Within LDA, ordered ZnS₀.₇₅Te₀.₂₅ (space group R3m) (-3% uniaxial strain along [0001]) is found to have a strain energy Es of 6.944 meV/atom and a uniaxial stress (+ tensile, − compressive) of -3.480 GPa.
HfSeH₂ (space group R3̄m) (-3% biaxial strain in the (0001) plane) was studied in vdW-DF3-opt1, where its strain energy Es equals 19.93 meV/atom and its ⟨σ∥⟩ (tension positive) equals -8.717 GPa.
Within r2SCAN, ordered ZnS₀.₅Te₀.₅ (space group P3m1) (+3% uniaxial strain along [11-20]) is found to have a strain energy Es of 4.847 meV/atom and a uniaxial stress (+ tensile, − compressive) of 2.119 GPa.
tetragonal silicon disulfide (space group I4̄2d) (-0.5% uniaxial strain along [100]) was studied in PBEsol, where its strain energy Es equals 0.056 meV/atom and its uniaxial stress (+ tensile, − compressive) equals -0.159 GPa.
Within PBEsol, BeCdSeTe (space group Pmm2) (+0.5% uniaxial strain along [001]) is found to have a strain energy Es of 0.094 meV/atom and a uniaxial stress (+ tensile, − compressive) of 0.254 GPa.
MgHgBeS₃ (space group Imm2) (-4.5% biaxial strain in the (001) plane) was studied in r2SCAN, where its strain energy Es equals 22.27 meV/atom and its ⟨σ∥⟩ (tension positive) equals -4.078 GPa.
AlSiCN (space group P3m1) (-2.4% uniaxial strain along [11-20], other dimensions held) was studied in LDA, where its strain energy Es equals 8.650 meV/atom and its uniaxial stress (+ tensile, − compressive) equals -11.53 GPa.
Within HSE06, zirconium monosulfide (space group P4/nmm) (+2% biaxial strain in the (001) plane, other dimensions held) is found to have a strain energy Es of 14.41 meV/atom and a ⟨σ∥⟩ (tension positive) of 5.678 GPa.
BSi₂As (space group I4̄2d) (-0.75% biaxial strain in the (001) plane) was studied in B3PW91, where its strain energy Es equals 1.438 meV/atom and its ⟨σ∥⟩ (tension positive) equals -1.822 GPa.
In5GaAs3PSb2 (space group P1) (+1.2% biaxial strain in the (010) plane) was studied in r2SCAN+D3(BJ)-ATM, where its strain energy Es equals 2.002 meV/atom and its ⟨σ∥⟩ (tension positive) equals 0.871 GPa.
Within PET-MAD-S 1.6 (machine-learned potential), AlSb (space group F-43m) (+2% uniaxial strain along [110], other dimensions held) is found to have a strain energy Es of 3.226 meV/atom and a uniaxial stress (+ tensile, − compressive) of 1.764 GPa.
Within PBEsol, InAlMo₂O₈ (space group P3̄m1) (-0.5% biaxial strain in the (0001) plane) is found to have a strain energy Es of 0.420 meV/atom and a ⟨σ∥⟩ (tension positive) of -0.842 GPa.
Within HSE06, Cu₂ZnSnSeTe₃ (space group Cm) (+2% biaxial strain in the (001) plane) is found to have a strain energy Es of 4.381 meV/atom and a ⟨σ∥⟩ (tension positive) of 1.247 GPa.
Within LDA, zinc-blende gallium nitride (+1.5% uniaxial strain along [111]) is found to have a strain energy Es of 2.820 meV/atom and a uniaxial stress (+ tensile, − compressive) of 5.415 GPa.
AlInGa₂As₃Sb (space group Amm2) (+4.5% biaxial strain in the (001) plane) was studied in PET-MAD-S 1.6 (machine-learned potential), where its strain energy Es equals 26.54 meV/atom and its ⟨σ∥⟩ (tension positive) equals 3.570 GPa.
Within rigid-ion Morse (force field), rock-salt BaO (space group Fm-3m) (+2.4% uniaxial strain along [001]) is found to have a strain energy Es of 4.538 meV/atom and a uniaxial stress (+ tensile, − compressive) of 2.782 GPa.
ordered Sn₀.₅Ge₀.₅O₂ (space group I4̄m2) (-2.4% biaxial strain in the (001) plane) was studied in PBEsol, where its strain energy Es equals 11.12 meV/atom and its ⟨σ∥⟩ (tension positive) equals -6.013 GPa.
η-AuSn₄ (space group Ccce) (-1.5% uniaxial strain along [100]) was studied in PBEsol (remark: doubtful), where its strain energy Es equals 1.066 meV/atom.
Within PET-OMat-S (machine-learned potential), stannite Cu2HgSiTe4 (space group I-42m) (+1.6% uniaxial strain along [100]) is found to have a strain energy Es of 0.823 meV/atom and a uniaxial stress (+ tensile, − compressive) of 0.567 GPa.
Within r2SCAN+D3(BJ), Sr₃Ca₃GeO₈ (space group C2/m) (+3% biaxial strain in the (001) plane) is found to have a strain energy Es of 18.66 meV/atom and a ⟨σ∥⟩ (tension positive) of 6.108 GPa.
TiAu₂ (space group I4/mmm) (-1.2% biaxial strain in the (100) plane) was studied in MACE-MPA-0 (machine-learned potential), where its strain energy Es equals 2.822 meV/atom and its ⟨σ∥⟩ (tension positive) equals -2.084 GPa.
Ca3SeC3 (space group P-6m2) (-0.75% uniaxial strain along [0001]) was studied in r2SCAN, where its strain energy Es equals 0.441 meV/atom and its uniaxial stress (+ tensile, − compressive) equals -0.995 GPa.
Within PET-OMat-S (machine-learned potential), Al2BP3 (space group P3m1) (+1% uniaxial strain along [0001]) is found to have a strain energy Es of 1.033 meV/atom and a uniaxial stress (+ tensile, − compressive) of 1.913 GPa.
KLi₂F₃ (space group Immm) (+1.6% biaxial strain in the (010) plane, other dimensions held) was studied in PET-MAD-S 1.6 (machine-learned potential), where its strain energy Es equals 2.078 meV/atom and its ⟨σ∥⟩ (tension positive) equals 1.741 GPa.